- AgIn (space group C2/m), -1.5% biaxial strain in the (001) plane: LDA DOS near E_F (about ±0.2 eV) 0.302 states/eV per atom, average band velocity magnitude at E_F 11.90 10⁵ m/s, avg. in-plane stress (+ = tension) -1.693 GPa
- delafossite CoPdO2 (space group #166), -3% uniaxial strain along [1-100]: PBE (remark: doubtful) DOS near E_F (about ±0.2 eV) 0.195 states/eV per atom
- TaZrHf2Se8, free-standing 2D crystal, +1% uniaxial strain in its plane, at right angles to a shortest lattice vector, other dimensions held: PBEsol DOS near E_F (about ±0.2 eV) 0.314 states/eV per atom, E_strain 0.873 meV atom⁻¹, uniaxial stress (tension positive) 0.720 N/m
- FeVN2Br2 (space group P-6m2): PBE+D2 DOS near E_F (about ±0.2 eV) 0.379 states/eV per atom, spin polarization near the Fermi level 55.99 %, maximum local spin moment 3.353 Bohr magnetons
- PdHgPb4 (space group I422), +1% uniaxial strain along [001]: optB88-vdW DOS near E_F (about ±0.2 eV) 0.414 states/eV per atom, E_strain 0.376 meV atom⁻¹, longitudinal stress in uniaxial tension (+) or compression (−) 0.424 GPa
- cubic FeNi (space group #221): PBE DOS near E_F (about ±0.2 eV) 1.613 states/eV per atom, average band velocity magnitude at E_F 2.660 10⁵ m/s, spin polarization near the Fermi level -79.65 %, maximum local spin moment 2.838 Bohr magnetons; vs experimental value: Fe0.5Ni0.5 (alloy, Fm-3m): ordered moment = 2.6 μB (for Fe, neutron diffraction and magnetometry)
- CuCo2 (space group C2/m): PBEsol DOS near E_F (about ±0.2 eV) 0.900 states/eV per atom, spin polarization near the Fermi level -64.07 %, maximum local spin moment 1.558 Bohr magnetons
- rhombohedral Nb5CN4 (space group #166), on the lattice of Hf5CN4: PBE DOS near E_F (about ±0.2 eV) 0.503 states/eV per atom
- monoclinic Pt3NiGe2Si2 (space group #6): PBE DOS near E_F (about ±0.2 eV) 0.303 states/eV per atom
- orthorhombic VSi (space group #65): PBE DOS near E_F (about ±0.2 eV) 0.700 states/eV per atom, average band velocity magnitude at E_F 4.366 10⁵ m/s
- Tl (space group P63/mmc): PBE+D3(BJ) DOS near E_F (about ±0.2 eV) 0.440 states/eV per atom, average band velocity magnitude at E_F 10.98 10⁵ m/s, ħω_p (directional average) 7.519 eV, unscreened plasma energy in the basal plane 7.012 eV, unscreened plasma frequency along c 8.442 eV, directionally averaged resistivity–mean free path product 11.18 10⁻¹⁶ Ω m²
- epsilon-NbN (space group P63/mmc), started as P63/mmc (form 1): r2SCAN DOS near E_F (about ±0.2 eV) 0.573 states/eV per atom
- monoclinic Ni3Mg4 (space group #12): LDA DOS near E_F (about ±0.2 eV) 0.607 states/eV per atom
- rhombohedral GaBiSb2Te6 (space group #160): rev-vdW-DF2 DOS near E_F (about ±0.2 eV) 0.196 states/eV per atom
- SnGe (space group Imm2), +2% biaxial strain in the (010) plane, other dimensions held: PBE (remark: doubtful) DOS near E_F (about ±0.2 eV) 0.156 states/eV per atom
- Pb2CGe (space group P-4m2): PBE DOS near E_F (about ±0.2 eV) 0.336 states/eV per atom
- tetragonal FeCuSe2 (space group #111): PW91 (remark: not the ground state) DOS near E_F (about ±0.2 eV) 0.904 states/eV per atom, spin polarization near the Fermi level -11.67 %, maximum local spin moment 2.036 Bohr magnetons
- cubic Sn3Ag (space group #221): PBE (remark: doubtful) DOS near E_F (about ±0.2 eV) 0.386 states/eV per atom
- cubic Ru3Si (space group #225), on the lattice of Fe3Si: revPBE DOS near E_F (about ±0.2 eV) 1.267 states/eV per atom, average band velocity magnitude at E_F 2.582 10⁵ m/s
- cubic ZnMn (space group #221): r2SCAN (remark: not the ground state) DOS near E_F (about ±0.2 eV) 0.484 states/eV per atom, average band velocity magnitude at E_F 6.431 10⁵ m/s, spin polarization near the Fermi level -39.21 %, maximum local spin moment 3.734 Bohr magnetons; vs experimental value: Mn0.50Zn0.50 (alloy, β1, CsCl type, Pm-3m): ordered moment = 3.4 μB (for Mn, canted, total Mn moment, neutron diffraction)
- trigonal Al3CoPt4 (space group #156): PBE DOS near E_F (about ±0.2 eV) 0.625 states/eV per atom, spin polarization near the Fermi level -25.28 %, maximum local spin moment 1.250 Bohr magnetons
- Ag3Zn3CdSn (space group Pmm2): r2SCAN (remark: doubtful: the k-mesh, or the interpolation on it, may be too coarse) DOS near E_F (about ±0.2 eV) 0.288 states/eV per atom
- PbAl2SnO6 (space group Fm-3m): PBEsol DOS near E_F (about ±0.2 eV) 0.462 states/eV per atom
- SnVSe4, free-standing 2D crystal, +2% uniaxial strain along a shortest lattice vector, other dimensions held: PBE DOS near E_F (about ±0.2 eV) 0.483 states/eV per atom